Relaxed structures from a DFT study of interstitial O near the interface of amorphous HfO2 on amorphous InGa3Zn2O8

They can include metastable forms and reference structures, such as a clean host or a free molecule. Learned potentials proposed many of the starting structures, and made any amorphous part.

A periodic cell (Ga30Hf40In10O161Zn20), relaxed in r2SCAN:
261
Lattice="11 0 0 0 11 0 0 0 25.96" pbc="T T T"
O 6.311 8.403 0.007
Ga 0.872 4.854 0.197
O 0.619 1.321 0.362
Ga 1.822 9.344 0.552
O 4.517 5.75 0.73
O 4.291 10.988 0.658
O 0.591 8.003 0.79
O 3.465 8.464 0.916
Zn 4.767 1.891 0.987
O 10.27 5.828 0.95
In 9.72 2.449 1.079
O 7.69 9.978 1.335
Zn 7.273 0.865 1.72
O 1.832 5.506 1.685
O 7.176 5.868 1.708
Zn 7.088 7.975 1.789
In 9.779 9.842 1.832
O 1.02 10.354 1.922
Ga 1.385 1.292 2.118
O 6.231 2.605 2.129
Zn 5.737 4.563 2.128
Ga 4.505 9.774 2.097
O 3.144 2.019 2.16
Ga 0.504 6.772 2.273
O 9.058 7.801 2.305
O 0.575 3.033 2.366
O 9.336 0.881 2.472
O 8.889 3.725 2.547
Ga 8.893 5.607 2.521
In 3.466 6.77 2.457
Zn 2.618 3.834 2.672
O 5.237 8.077 2.857
O 5.753 0.059 2.991
O 1.696 7.859 3.16
O 4.226 4.892 3.35
O 3.325 10.165 3.463
Zn 7.579 2.831 3.637
O 10.579 5.798 3.56
Zn 4.035 1.007 3.694
Ga 1.488 9.668 3.724
Ga 0.148 4.064 3.879
O 1.161 0.761 4.047
O 10.297 9.659 3.985
O 8.15 6.083 4.253
In 10.076 0.81 4.516
O 1.885 4.254 4.536
In 9.062 7.961 4.47
Ga 6.74 10.658 4.471
Ga 5.465 7.879 4.709
O 7.11 8.894 4.667
O 3.477 6.894 4.838
O 8.003 0.998 4.916
O 10.211 2.972 5.022
O 6.531 3.628 4.985
Ga 3.442 5.047 5.124
O 3.673 1.97 5.254
Ga 7.215 5.199 5.526
O 1.609 9.324 5.581
O 5.918 6.463 5.75
O 5.889 0.218 5.995
In 1.888 1.262 6.002
Zn 5.055 2.934 6.118
Ga 2.752 8.023 6.08
O 4.557 8.689 6.302
O 9.699 7.936 6.447
O 10.831 0.327 6.56
Zn 0.004 9.325 6.672
Ga 7.478 1.123 6.779
Ga 10.382 3.422 6.805
O 4.03 4.556 6.799
O 10.61 5.21 7.125
Ga 4.73 10.364 7.093
O 8.035 5.128 7.19
O 1.022 2.687 7.277
O 3.026 0.019 7.372
Zn 5.632 7.248 7.438
O 9.068 2.249 7.495
O 6.303 2.363 7.472
Ga 9.168 6.571 7.554
O 2.022 7.433 7.664
O 8.325 10.719 7.784
Ga 9.924 0.634 8.224
Zn 1.021 5.79 8.15
O 7.408 7.577 8.285
O 5.751 10.236 8.599
In 7.712 3.615 8.708
Ga 4.228 4.696 8.716
O 0.356 9.817 8.664
Ga 7.457 9.377 8.823
Zn 1.812 2.662 8.936
O 4.522 6.715 8.915
Ga 2.17 10.35 8.866
Zn 5.439 1.592 9.072
O 3.783 2.889 9.056
O 10.154 6.91 9.192
O 6.007 4.68 9.36
Ga 2.808 7.402 9.413
O 2.351 5.487 9.56
O 3.394 9.182 9.587
O 7.182 1.951 9.826
O 9.527 3.928 9.813
O 1.946 0.793 9.932
Ga 10.697 8.655 10
O 9.947 0.998 10.086
In 6.366 6.612 10.169
O 8.925 9.258 10.169
Ga 9.679 5.635 10.462
O 6.467 8.812 10.527
O 4.81 0.699 10.631
O 1.297 7.832 10.592
Ga 4.866 9.884 10.582
O 1.379 3.159 10.732
Ga 8.269 1.211 10.979
Zn 0.562 0.373 11.144
In 3.385 2.078 11.118
O 8.024 5.841 11.192
Ga 1.956 4.87 11.434
O 3.683 4.123 11.567
In 10.498 3.014 11.666
O 10.985 5.218 11.702
Ga 7.895 9.209 11.72
O 5.25 6.602 11.933
O 0.056 9.622 11.865
O 7.617 10.986 12.221
O 8.532 2.448 12.324
Zn 7.684 4.235 12.267
O 4.57 9.413 12.348
Ga 1.143 8.099 12.479
Ga 4.855 4.991 12.598
O 0.207 1.327 12.841
O 2.101 6.388 12.773
O 3.043 1.121 12.925
Zn 5.739 8.069 13.137
O 7.695 8.195 13.166
O 1.479 3.844 13.293
O 6.114 3.839 13.258
O 10.64 7.43 13.408
Zn 10.394 10.529 13.449
Zn 3.486 10.306 13.56
O 8.984 4.836 13.695
Hf 0.256 5.533 13.838
O 10.052 3.836 13.959
O 2.154 8.695 14.002
Hf 1.821 2.118 14.101
Hf 7.337 0.93 14.161
O 4.221 5.295 14.35
Zn 9.034 7.614 14.468
Hf 3.178 6.987 14.653
O 8.862 10.799 14.659
O 4.972 7.943 14.917
O 5.669 1.907 15.004
O 0.296 10.54 15.141
O 6.203 10.53 15.241
Hf 5.285 3.862 15.279
O 1.639 5.774 15.307
O 8.466 2.2 15.355
O 3.083 10.817 15.403
O 3.185 2.887 15.512
O 10.065 5.933 15.641
O 0.676 1.966 15.778
Hf 8.905 4.206 15.817
O 7.005 4.982 15.773
Hf 9.964 0.871 16.081
O 8.062 7.982 16.065
Hf 1.566 9.445 16.15
Hf 4.695 0.626 16.329
Hf 6.208 8.766 16.381
O 2.748 7.707 16.564
O 0.001 8.091 16.784
O 10.966 4.032 16.997
Hf 0.634 6.155 17.042
Hf 1.882 2.981 17.179
O 5.234 4.008 17.282
O 4.773 9.797 17.506
O 9.959 10.408 17.513
O 5.502 7.216 17.604
O 6.061 1.181 17.731
O 8.43 4.29 17.749
Hf 9.118 8.488 17.779
O 3.519 1.756 17.863
O 9.578 1.855 17.871
Hf 6.762 5.559 17.893
O 2.118 10.102 17.899
O 2.164 4.843 17.983
O 7.372 9.585 18.017
Hf 3.675 8.089 18.412
O 1.074 1.766 18.629
O 8.217 6.821 18.669
Hf 5.28 2.774 18.909
Hf 10.099 3.643 18.881
O 10.763 5.756 18.889
O 1.702 7.541 19.023
Hf 10.174 0.456 19.236
Hf 6.566 10.998 19.347
Hf 2.7 0.472 19.352
O 6.162 4.664 19.584
O 3.87 6.408 19.638
O 10.131 8.412 19.569
O 6.984 2.07 19.877
Hf 1.812 5.636 19.906
O 4.673 0.932 20.023
O 3.442 9.429 20.028
O 0.827 10.74 20.192
O 8.475 10.81 20.153
O 0.769 3.914 20.308
O 8.896 4.51 20.263
Hf 9.463 6.482 20.439
O 9.908 2.088 20.461
O 4.144 3.436 20.466
Hf 0.929 8.744 20.541
O 6.219 9.792 21.004
O 2.376 1.584 21.153
Hf 4.74 5.323 21.219
Hf 7.614 3.324 21.309
O 0.41 6.767 21.277
O 8.08 7.689 21.327
Hf 0.585 2.328 21.537
O 2.674 5.608 21.743
Hf 4.415 9.056 21.865
Hf 8.182 9.626 21.851
O 5.318 7.196 22.006
O 10.321 9.46 21.967
Hf 4.202 2.019 22.052
O 6.626 4.918 22.072
O 2.318 8.438 22.106
O 6.216 2.163 22.52
O 9.139 5.705 22.456
O 4.228 10.966 22.53
O 4.229 3.989 22.93
O 8.692 2.844 22.956
Hf 7.266 6.687 22.962
O 0.475 3.501 23.135
Hf 1.651 6.769 23.083
O 0.453 0.949 23.231
O 7.266 8.71 23.522
O 8.726 10.768 23.518
Hf 10.72 10.163 23.781
Hf 9.647 4.406 23.901
O 3.173 1.714 24.036
O 0.351 8.201 23.972
O 4.297 8.922 24.015
Hf 7.103 2.207 24.409
O 3.12 6.375 24.405
O 0.329 5.794 24.516
O 5.812 5.98 24.479
Hf 3.929 10.855 24.563
O 6.076 0.31 24.675
Hf 1.268 2.198 24.669
O 8.514 6.513 24.728
Hf 4.148 4.499 24.822
O 1.917 10.277 24.945
O 8.05 3.902 25.119
Hf 7.522 9.989 25.169
O 5.426 3.007 25.405
Hf 10.207 7.36 25.406
Hf 4.658 7.466 25.37
O 10.685 3.5 25.529
O 2.339 3.829 25.489
O 9.636 9.416 25.538
Zn 7.202 5.469 25.818
O 8.209 1.25 25.874

A periodic cell (Ga30Hf40In10O161Zn20), relaxed in r2SCAN:
261
Lattice="11 0 0 0 11 0 0 0 25.96" pbc="T T T"
O 6.324 8.365 0.011
Ga 0.892 4.84 0.203
O 0.643 1.321 0.362
Ga 1.838 9.337 0.544
O 4.537 5.734 0.732
O 4.29 10.979 0.651
O 0.602 7.998 0.792
O 3.479 8.447 0.909
Zn 4.777 1.88 0.987
O 10.291 5.819 0.955
In 9.741 2.439 1.091
O 7.705 9.948 1.338
Zn 7.293 0.848 1.717
O 1.854 5.495 1.694
O 7.203 5.86 1.716
Zn 7.107 7.96 1.798
In 9.795 9.821 1.832
O 1.042 10.349 1.915
Ga 1.409 1.289 2.115
O 6.239 2.612 2.132
Zn 5.73 4.566 2.082
Ga 4.521 9.764 2.082
O 3.167 2.016 2.17
Ga 0.523 6.763 2.276
O 9.076 7.775 2.332
O 0.6 3.029 2.378
O 9.35 0.863 2.471
Ga 8.914 5.599 2.542
In 3.482 6.759 2.467
O 8.916 3.714 2.572
Zn 2.644 3.827 2.7
O 5.252 8.068 2.856
O 5.778 0.052 2.971
O 1.712 7.856 3.165
O 4.258 4.883 3.37
O 3.354 10.15 3.459
Zn 7.566 2.849 3.627
O 10.606 5.783 3.57
Zn 4.048 0.991 3.7
Ga 1.505 9.674 3.714
Ga 0.178 4.053 3.899
O 1.193 0.753 4.045
O 10.321 9.647 3.976
O 8.183 6.059 4.295
In 10.105 0.795 4.508
In 9.098 7.948 4.491
Ga 6.765 10.65 4.451
O 1.917 4.251 4.568
Ga 5.493 7.879 4.701
O 7.135 8.887 4.672
O 8.035 0.977 4.926
O 3.475 6.877 4.854
O 10.293 2.932 5.055
O 6.608 3.566 5.079
Ga 3.488 5.031 5.155
O 3.691 1.954 5.261
Ga 7.224 5.188 5.557
O 1.637 9.368 5.575
O 5.896 6.432 5.719
O 5.877 0.242 5.946
In 1.904 1.248 6.025
Zn 5.09 2.867 6.146
Ga 2.766 8.049 6.054
O 4.579 8.694 6.297
O 9.754 7.92 6.461
O 10.828 0.334 6.556
Zn 0.053 9.328 6.706
Ga 7.48 1.086 6.762
Ga 10.502 3.361 6.837
O 4.1 4.496 6.825
Ga 4.734 10.38 7.072
O 10.502 5.151 7.163
O 7.913 5.194 7.291
O 3.045 0.041 7.42
O 1.116 2.638 7.377
Zn 5.621 7.232 7.412
O 6.335 2.307 7.548
O 9.122 2.308 7.595
Ga 9.096 6.625 7.602
O 2.01 7.502 7.637
O 8.343 10.745 7.777
Zn 0.908 5.925 8.058
Ga 9.956 0.617 8.239
O 7.379 7.648 8.215
O 5.798 10.385 8.549
In 7.701 3.588 8.679
Ga 4.208 4.645 8.737
O 0.407 9.877 8.679
Ga 7.444 9.418 8.846
O 4.513 6.647 8.886
Ga 2.223 10.396 8.957
Zn 5.512 1.414 9.121
Zn 1.864 2.518 9.121
O 3.843 2.852 9.226
O 10.181 6.893 9.171
O 2.288 5.468 9.375
Ga 2.803 7.405 9.378
O 6.003 4.615 9.55
O 3.472 9.172 9.553
O 7.2 1.99 10.03
Ga 10.72 8.718 10.015
O 2.069 0.791 10.1
O 9.927 0.967 10.081
In 6.342 6.626 10.149
O 8.931 9.321 10.118
O 0.709 3.24 10.508
O 8.737 4.193 10.523
O 6.402 8.825 10.487
Ga 9.516 5.881 10.647
O 1.342 7.853 10.571
Ga 4.827 9.821 10.729
O 4.968 0.626 10.792
Ga 8.305 0.902 11.002
Ga 1.582 4.795 11.028
Zn 0.557 0.524 11.198
O 8.141 6.889 11.18
In 3.835 2.199 11.398
Zn 7.052 3.409 11.535
O 3.21 4.203 11.545
O 10.985 5.504 11.654
Ga 7.935 8.793 11.692
O 0.099 9.641 11.832
O 5.228 6.569 11.896
In 10.187 3.127 12.028
O 7.75 10.664 12.231
Ga 4.54 5.027 12.446
O 4.434 9.295 12.43
O 8.262 2.115 12.499
Ga 1.144 8.111 12.505
O 5.439 3.392 12.551
O 2.931 1.115 12.918
O 10.984 1.29 12.898
O 2.094 6.481 12.891
Zn 5.681 7.986 13.204
O 1.157 3.711 13.322
O 10.591 7.497 13.437
O 7.572 8.241 13.394
Zn 10.262 10.36 13.439
Zn 3.414 10.311 13.605
O 9.622 4.32 13.678
Hf 0.264 5.566 13.813
Hf 7.41 0.853 14.086
Hf 1.6 1.991 14.09
O 2.104 8.729 14.112
O 4.249 5.293 14.259
Zn 8.952 7.518 14.527
Hf 3.126 6.967 14.682
O 6.941 4.324 14.847
O 8.825 10.67 14.757
O 5.649 1.802 14.864
O 4.913 7.903 14.982
O 0.303 10.587 15.076
Hf 4.948 3.647 15.177
O 6.162 10.445 15.248
O 8.559 2.133 15.281
O 1.649 5.682 15.333
O 3.037 2.893 15.445
O 3.039 10.875 15.434
Hf 8.873 4.204 15.607
O 7.235 5.594 15.56
O 10.059 5.943 15.564
O 0.612 1.94 15.859
Hf 9.929 0.827 16.099
Hf 1.51 9.456 16.146
O 8.051 7.91 16.191
Hf 4.747 0.501 16.307
Hf 6.214 8.719 16.373
O 2.652 7.686 16.601
O 10.957 8.098 16.777
O 10.931 4.047 16.967
Hf 0.607 6.161 17.011
O 5.342 4.011 17.066
Hf 1.819 2.985 17.19
O 4.775 9.778 17.508
O 8.346 4.28 17.577
O 5.459 7.229 17.635
O 10.026 10.398 17.568
O 6.054 1.199 17.707
O 3.511 1.821 17.846
Hf 9.117 8.522 17.824
O 9.522 1.839 17.889
Hf 6.796 5.654 17.873
O 2.144 10.103 17.9
O 2.133 4.844 17.994
O 7.377 9.632 18.021
Hf 3.628 8.114 18.411
O 1.044 1.77 18.654
O 8.195 6.848 18.721
Hf 5.28 2.817 18.817
Hf 9.989 3.668 18.798
O 10.713 5.78 18.851
O 1.656 7.571 19.05
Hf 2.696 0.492 19.333
Hf 10.163 0.49 19.27
Hf 6.563 0.03 19.35
O 6.036 4.756 19.444
O 3.81 6.441 19.648
O 10.107 8.41 19.615
O 6.961 2.125 19.851
Hf 1.77 5.656 19.896
O 4.676 0.942 19.993
O 3.44 9.448 20.038
O 8.776 4.532 20.151
O 0.826 10.755 20.203
O 8.463 10.84 20.186
O 0.69 3.947 20.279
O 4.178 3.423 20.43
Hf 9.455 6.461 20.439
O 9.846 2.138 20.485
Hf 0.909 8.758 20.567
O 6.223 9.785 20.997
O 2.375 1.62 21.143
Hf 4.725 5.316 21.162
Hf 7.677 3.27 21.336
O 0.391 6.76 21.293
O 8.095 7.669 21.353
Hf 0.578 2.371 21.51
O 2.652 5.567 21.729
Hf 4.418 9.044 21.852
Hf 8.174 9.611 21.859
Hf 4.224 2.011 22.012
O 6.626 4.886 21.982
O 5.323 7.174 21.997
O 10.319 9.466 21.98
O 2.325 8.416 22.106
O 9.115 5.602 22.411
O 6.245 2.14 22.518
O 4.233 10.958 22.514
O 4.243 3.97 22.902
Hf 7.251 6.642 22.935
O 8.713 2.8 23.008
O 0.483 3.504 23.131
Hf 1.658 6.746 23.072
O 0.445 0.949 23.222
O 7.265 8.675 23.526
O 8.717 10.749 23.53
Hf 10.723 10.164 23.787
Hf 9.647 4.4 23.927
O 3.184 1.708 24.026
O 0.36 8.193 23.97
O 4.307 8.913 24.012
Hf 7.117 2.182 24.422
O 3.137 6.353 24.393
O 0.342 5.783 24.518
O 5.826 5.952 24.468
Hf 3.938 10.851 24.549
O 6.086 0.286 24.682
Hf 1.279 2.186 24.652
O 8.552 6.468 24.688
Hf 4.159 4.472 24.79
O 1.925 10.271 24.936
O 8.045 3.89 25.137
Hf 7.523 9.953 25.169
O 5.43 2.987 25.403
Hf 10.224 7.348 25.401
Hf 4.664 7.448 25.358
O 10.697 3.49 25.537
O 2.351 3.821 25.478
O 9.639 9.396 25.541
Zn 7.221 5.477 25.82
O 8.22 1.238 25.893

A periodic cell (Ga30Hf40In10O161Zn20, charge -1, net moment 1 μB), relaxed in r2SCAN:
261
Lattice="11 0 0 0 11 0 0 0 25.96" pbc="T T T"
O 6.33 8.411 0.001
Ga 0.862 4.895 0.193
O 0.626 1.367 0.393
Ga 1.81 9.363 0.568
O 4.27 0.015 0.661
O 4.507 5.778 0.706
O 0.648 7.962 0.755
O 3.47 8.496 0.922
Zn 4.724 1.914 1.014
O 10.238 5.844 0.963
In 9.699 2.521 1.133
O 7.659 10.022 1.344
Zn 7.26 0.919 1.737
O 1.809 5.542 1.682
O 7.176 5.917 1.673
Zn 7.078 8.014 1.813
In 9.749 9.911 1.86
O 0.974 10.366 1.922
O 6.185 2.644 2.139
Zn 5.735 4.606 2.06
Ga 4.495 9.813 2.12
Ga 1.341 1.33 2.16
O 3.103 2.051 2.185
Ga 0.454 6.783 2.292
O 9.083 7.866 2.287
O 0.498 3.061 2.445
In 3.441 6.832 2.44
O 9.313 0.93 2.485
Ga 8.85 5.603 2.545
O 8.778 3.733 2.61
Zn 2.562 3.876 2.634
O 5.249 8.122 2.868
O 5.714 0.106 2.99
O 1.63 7.891 3.172
O 4.232 4.927 3.268
O 3.283 10.212 3.454
O 10.511 5.806 3.579
Zn 7.426 2.877 3.714
Ga 1.44 9.712 3.734
Zn 3.989 1.049 3.752
Ga 0.128 4.101 4.015
O 10.248 9.737 4.017
O 1.123 0.786 4.065
O 8.025 6.184 4.2
O 1.898 4.37 4.465
In 9.034 8.014 4.455
Ga 6.686 10.672 4.469
In 10.023 0.908 4.556
O 3.526 6.973 4.732
O 7.083 8.918 4.689
Ga 5.465 7.866 4.755
O 7.919 1.048 4.88
Ga 3.508 5.105 5.006
O 6.444 3.707 5.103
O 10.258 2.99 5.179
O 3.617 2.05 5.289
Ga 7.238 5.274 5.563
O 1.602 9.35 5.575
O 5.84 6.426 5.829
O 5.798 0.244 5.964
In 1.823 1.338 6.031
Ga 2.748 8.042 6.024
Zn 4.903 3.057 6.289
O 4.528 8.694 6.325
O 9.742 7.941 6.391
O 10.802 0.351 6.579
Zn 10.989 9.364 6.639
Ga 7.381 1.161 6.746
O 3.68 4.665 6.781
O 0.041 5.222 6.81
O 8.341 5.135 7.04
Ga 10.315 3.505 7.061
Ga 4.652 10.386 7.082
O 2.953 0.062 7.371
O 8.951 2.179 7.43
O 1.032 2.743 7.37
Zn 1.851 5.204 7.434
Ga 9.719 6.397 7.355
O 6.226 2.381 7.507
O 2.104 7.256 7.536
Zn 5.369 7.087 7.552
O 8.215 10.705 7.729
Ga 9.806 0.613 8.188
O 7.1 7.649 8.3
In 7.702 3.687 8.627
O 0.334 9.751 8.632
O 5.656 10.38 8.602
Ga 7.326 9.402 8.786
Ga 2.11 10.336 8.85
Zn 1.757 2.564 9.046
O 9.801 4.009 9.043
Zn 5.484 1.506 9.136
O 3.789 2.831 9.112
O 10.089 6.914 9.118
O 6.048 4.806 9.171
O 4.427 6.683 9.197
Ga 4.197 4.672 9.334
Ga 2.649 7.321 9.351
O 2.282 5.365 9.519
O 3.323 9.132 9.497
O 7.136 2.164 9.918
Ga 10.615 8.572 9.92
O 1.92 0.711 10.013
O 9.91 0.971 10.03
In 6.567 6.664 10.125
O 8.878 9.268 10.097
Ga 9.886 5.424 10.209
O 1.221 7.787 10.575
O 6.428 8.946 10.567
Ga 4.745 9.832 10.567
O 4.833 0.646 10.739
O 1.454 3.073 10.86
O 8.193 5.537 10.906
Ga 8.336 1.432 10.966
Zn 0.441 0.312 11.144
In 3.399 2.029 11.159
O 3.842 4.265 11.337
Ga 1.971 4.867 11.399
O 0.016 5.131 11.655
Ga 7.898 9.419 11.661
O 10.967 9.556 11.892
O 5.668 6.493 11.986
O 7.697 0.198 12.233
O 8.733 2.716 12.195
In 10.75 3.009 12.171
O 4.375 9.236 12.301
Zn 7.752 4.402 12.424
Ga 1.082 8.042 12.466
Ga 4.984 4.956 12.576
O 2.144 6.371 12.742
O 0.352 1.154 12.966
O 3.233 1.17 13.023
Zn 5.774 8.099 13.077
O 7.698 8.427 13.122
O 6.109 3.668 13.25
O 1.671 3.776 13.288
O 10.63 7.302 13.411
Zn 3.47 10.274 13.548
Zn 10.36 10.367 13.527
Hf 0.378 5.478 13.914
O 8.253 5.473 14.001
O 2.102 8.656 14.028
O 10.265 3.833 14.116
Hf 7.303 0.894 14.227
Hf 1.931 2.038 14.209
O 4.25 5.284 14.256
Zn 8.855 7.391 14.296
Hf 3.226 6.996 14.625
O 8.846 10.791 14.718
O 5.019 7.929 14.881
O 5.638 1.849 15.082
O 0.258 10.48 15.203
O 8.461 2.207 15.321
Hf 5.209 3.797 15.261
O 1.77 5.736 15.344
O 6.186 10.481 15.254
O 3.047 10.877 15.369
O 3.206 2.947 15.578
Hf 8.898 4.276 15.602
O 6.906 4.964 15.736
O 10.202 5.899 15.678
O 0.776 1.871 15.884
O 8.1 7.932 16.042
Hf 9.98 0.892 16.086
Hf 1.576 9.427 16.168
Hf 4.695 0.545 16.389
Hf 6.256 8.707 16.374
O 2.796 7.706 16.563
O 0.059 8.087 16.829
O 0.1 4.01 17.061
Hf 0.715 6.144 17.063
Hf 1.91 2.98 17.261
O 5.294 3.963 17.27
O 4.792 9.744 17.492
O 9.955 10.423 17.538
O 8.493 4.342 17.61
O 5.527 7.181 17.592
Hf 9.158 8.479 17.744
O 6.081 1.147 17.757
O 3.549 1.72 17.893
O 9.59 1.861 17.877
Hf 6.808 5.541 17.892
O 2.161 10.114 17.905
O 2.25 4.859 18.042
O 7.391 9.565 18.01
Hf 3.704 8.075 18.42
O 1.094 1.755 18.705
O 8.23 6.833 18.669
Hf 10.081 3.664 18.825
Hf 5.308 2.761 18.919
O 10.786 5.779 18.884
O 1.731 7.549 19.042
Hf 10.202 0.474 19.248
Hf 2.72 0.459 19.392
Hf 6.606 10.985 19.363
O 6.166 4.669 19.566
O 10.138 8.412 19.567
O 3.901 6.427 19.667
O 7.013 2.074 19.887
Hf 1.826 5.643 19.929
O 3.49 9.433 20.032
O 4.7 0.935 20.054
O 8.855 4.528 20.188
O 0.844 10.727 20.209
O 8.5 10.815 20.167
O 0.759 3.938 20.309
Hf 9.469 6.481 20.418
O 9.896 2.112 20.476
O 4.16 3.439 20.467
Hf 0.92 8.737 20.548
O 6.241 9.793 21.021
O 2.382 1.598 21.18
Hf 4.757 5.321 21.221
Hf 7.662 3.319 21.322
O 0.409 6.774 21.291
O 8.108 7.696 21.335
Hf 0.588 2.361 21.537
O 2.685 5.617 21.761
Hf 4.429 9.062 21.874
Hf 8.203 9.632 21.869
O 5.339 7.202 22.012
O 10.329 9.478 21.979
Hf 4.218 2.026 22.059
O 6.641 4.915 22.06
O 2.326 8.448 22.109
O 9.138 5.66 22.413
O 6.233 2.174 22.525
O 4.232 10.975 22.539
O 4.242 3.997 22.934
Hf 7.277 6.689 22.944
O 8.701 2.846 22.988
O 0.474 3.523 23.146
Hf 1.652 6.787 23.091
O 0.45 0.973 23.244
O 7.287 8.713 23.532
O 8.733 10.781 23.534
Hf 10.727 10.185 23.795
Hf 9.643 4.433 23.919
O 3.17 1.729 24.05
O 0.339 8.217 23.974
O 4.295 8.939 24.022
Hf 7.097 2.227 24.429
O 3.126 6.396 24.403
O 0.324 5.817 24.522
O 5.82 6 24.467
Hf 3.918 10.872 24.574
O 6.07 0.323 24.681
Hf 1.261 2.218 24.686
O 8.548 6.493 24.684
Hf 4.144 4.519 24.823
O 1.901 10.294 24.954
O 8.044 3.919 25.138
Hf 7.519 10.012 25.181
O 5.414 3.027 25.421
Hf 10.203 7.394 25.426
Hf 4.671 7.485 25.37
O 2.333 3.857 25.494
O 10.677 3.525 25.552
O 9.64 9.438 25.561
Zn 7.213 5.509 25.796
O 8.201 1.278 25.889
